Y$_{4}$Zn$_{3}$Ga [R$\bar{3}$m], neutral vacant Zn site (14-fold site), 32-atom cell, from the pure elements by PET-OMAD-S (machine-learned potential) => E$_{f}$ 1.15 eV